Simulation summary

* zinc-blende InAs (space group F-43m), Na on the In site (Na_In), sublattice concentration 1/16: LDA (remark: doubtful: it includes the strain energy of another functional's geometry) substitution energy E_sub 1.74 eV
* ordered W₀.₅Mo₀.₅S₁.₇₅Te₀.₂₅ (space group Pm), Br on the Te site (Br_Te), sublattice concentration 1/4: rev-vdW-DF2 (remark: doubtful: it includes the strain energy of another functional's geometry) substitution energy E_sub 0.14 eV
* AlZn₂NO₂ (space group Cmc2₁), Cu on the Zn site (Cu_Zn), sublattice concentration 1/12: SevenNet-l3i5 (machine-learned potential) substitution energy E_sub 2.05 eV
* Al₅GaN₃P₃ (space group P3m1), Te on the P site (Te_P) (next to 4 Al), sublattice concentration 1/12: r2SCAN (remark: doubtful) substitution energy E_sub 2.09 eV
* La3Au3Sb4 (space group I-43d), Bi substituting for Sb, 1 in 16: r2SCAN substitution energy E_sub 0.37 eV
* ordered Hf₀.₅Zr₀.₅Si (space group Amm2), As on the Si site (As_Si) (next to 4 Hf, 2 Si and 3 Zr), sublattice concentration 1/12: optB88-vdW (remark: doubtful: it includes the strain energy of another functional's geometry) substitution energy E_sub 0.53 eV
* GeO₂ (space group Pnma), In on the Ge site (In_Ge), sublattice concentration 1/8: PET-OMat-S (machine-learned potential) substitution energy E_sub 2.53 eV
* rock-salt MgSe (space group Fm-3m), P on the Mg site (P_Mg), sublattice concentration 1/16: SCAN+rVV10 substitution energy E_sub 4.83 eV
* AuYO (space group P4/nmm), La on the Y site (La_Y), sublattice concentration 1/8: r2SCAN+SOC substitution energy E_sub 0.30 eV
* Ti₂CaO₄ (space group Cmcm), Pt on the Ca site (Pt_Ca), sublattice concentration 1/6: PBEsol substitution energy E_sub 5.48 eV
* InHf₆N (space group R-3), As on the N site (As_N), sublattice concentration 1/4: r2SCAN+SOC substitution energy E_sub 3.78 eV
* Ta₄SrO₁₁ (space group P6₃22), Mn on the Ta site (Mn_Ta) (site 2 of 2), sublattice concentration 1/8: TPSS (remark: doubtful: it includes the strain energy of another functional's geometry) substitution energy E_sub 6.34 eV
* NiHfSi₂ (space group P4/nmm), Ag on the Ni site (Ag_Ni), sublattice concentration 1/8: r2SCAN+rVV10 (remark: doubtful: it includes the strain energy of another functional's geometry) substitution energy E_sub 2.22 eV
* 1T-ZrTe₂ (space group P-3m1), Au on the Zr site (Au_Zr), sublattice concentration 1/9: HSE06 (remark: doubtful: it includes the strain energy of another functional's geometry) substitution energy E_sub 4.17 eV
* Ir₄La₂MgSi₃ (space group C222), Ni on the Ir site (Ni_Ir) (site 2 of 3), sublattice concentration 1/12: MACE-MPA-0 (machine-learned potential) substitution energy E_sub 0.94 eV
* WNb₂TaS₈ (space group Pmm2), Br on the S site (Br_S) (next to 1 Nb and 2 Ta), sublattice concentration 1/16: rVV10 substitution energy E_sub -0.35 eV
* orthorhombic Ga₂Se₃ (space group Imm2), Al on the Ga site (Al_Ga), sublattice concentration 1/18: r2SCAN substitution energy E_sub -0.75 eV
* YSc4AlN6 (space group Pmmm), Pb substituting for Sc (site 1 of 2), 1 in 8: PBEsol substitution energy E_sub 6.59 eV
* Ag₂PdCa₃ (space group P4/mmm), Ni on the Pd site (Ni_Pd), sublattice concentration 1/4: AM05 (remark: doubtful: it includes the strain energy of another functional's geometry) substitution energy E_sub 1.95 eV
* S (space group P3₂), substitutional Pt impurity (Pt_S) (site 1 of 2), sublattice concentration 1/27: r2SCAN+D3(BJ) substitution energy E_sub 0.84 eV
* ordered In₀.₈Ga₀.₂P₀.₄Sb₀.₆ (space group P1), Al on the In site (Al_In) (site 1 of 4), sublattice concentration 1/16: vdW-DF-C09 (remark: doubtful: it includes the strain energy of another functional's geometry) substitution energy E_sub -0.49 eV
* GaAl3As4 (space group R3m), Sn substituting for Al (site 4 of 6), 1 in 18: r2SCAN substitution energy E_sub 2.17 eV
* CdCN₂ (space group R-3m), Zn on the Cd site (Zn_Cd), sublattice concentration 1/8: PBEsol substitution energy E_sub -0.18 eV
* Ga₃PAsSb (space group Pm), Cd on the Ga site (Cd_Ga) (site 6 of 6), sublattice concentration 1/12: LDA (remark: doubtful: it includes the strain energy of another functional's geometry) substitution energy E_sub 0.84 eV